Within r2SCAN shifted to the HSE06 gap, monoclinic Na₃Sc(PO₄)₂ (C2/m) is found to have a refractive index at 589 nm at 3° to the c axis of 1.62, a real part of the refractive index for E ∥ b at 589 nm of 1.63 and an index of refraction at 589 nm approximately perpendicular to the bc-plane of 1.64.
monoclinic Sr₃Zn₄In₂ (C2/m) was studied in r²SCAN, where its free-carrier plasma energy without interband screening equals 3.59 eV, its lowest principal unscreened plasma frequency equals 3.10 eV, its lowest plasmon energy equals 10.79 eV, its −Re(ε)/Im(ε) at a wavelength of 633 nm equals 0.76, its solar absorptance of an opaque sample equals 38 % and its T_lum (film thickness 10 nm) equals 37 %.
orthorhombic CrCo₂Ir (Ama2) was studied in r²SCAN, where its formation energy per atom equals -0.02 eV/atom.
Within r²SCAN, monoclinic Sc₂V₄Zn₃C₃ (C2/c) is found to have a resistivity × MFP, worst axis of 32.3 ×10⁻¹⁶ Ω m².
Ca2Ir2In3Ge (Cm) was studied in r²SCAN, where its Vzz at the Ge nucleus equals 10.6 ×10²¹ V/m², its asymmetry parameter η of the Ge EFG tensor equals 0.46, its size of the Ge NMR quadrupolar coupling CQ equals 50.4 MHz and its highest Ge NQR frequency equals 8.25 MHz.
Within r2SCAN+U, CaFeV(P2O7)2 (P1) is found to have a first-neighbor distance r(P–O) of 1.49 Å, a first-neighbor distance r(V–O) of 1.83 Å, a first-neighbor distance r(Fe–O) of 1.97 Å and a first-neighbor distance r(Ca–O) of 2.24 Å.
cubic (NH₄)₂ReBr₆ (Fm3̄m) was studied in r2SCAN+rVV10, where its electron DOS mass mde equals 2.2 m_e, its conduction band effective density of states Nc at 300 K equals 8.3e+19 per cm³, its ΔE to next CB (same spin) equals 0.20 eV, its hole effective mass mh* equals 1.8 m_e, its density-of-states mass md* for holes equals 2.8 m_e and its effective valence band density of states (300 K) equals 1.2e+20 per cm³.
Within r²SCAN, Y2MgZrO6 (P21/c) is found to have a pressure coefficient of the band gap dE_g/dP of -8.8 meV/GPa, a calculated volumetric deformation potential of the energy gap of 1.34 eV and a bulk modulus −V(∂P/∂V) of 152 GPa.
monoclinic NaZn₂GaCl₆ (C2/c) was studied in r2SCAN+rVV10, where its average volume per atom equals 25.6 Å³ per atom.
Within r²SCAN, SrMgZn2In (Imm2) is found to have an interband imaginary permittivity ε″ at 3 eV of 10 and an interband imaginary permittivity ε″ at 5 eV of 3.6.
Within r2SCAN+rVV10, monoclinic NaGaCl₃ (P2₁/c) is found to have a size of the Ga NMR quadrupolar coupling CQ of 40.2 MHz and a highest Ga NQR frequency of 20.3 MHz.
monoclinic Rh₅Ir (C2/m) was studied in r²SCAN, where its ε′(633 nm) equals -38 and its imaginary part of the relative permittivity at 633 nm equals 36.